Computed values

formula & case & method & remark & change in transition-state energy from the clean surface, with both energies relative to the gas [eV] \\
\hline
(CH3)3CNH2* dissociation into CH3C(CH2)(CH3)NH2* + H* on the Ru(0001) surface at an acac coverage of 2.5 nm⁻² & 1.59 nm² cell, acac: acetylacetonate & rev-vdW-DF2 & this method missed its lab check on clean surfaces' barriers; the clean surface's cell may differ in width & 0.41 \\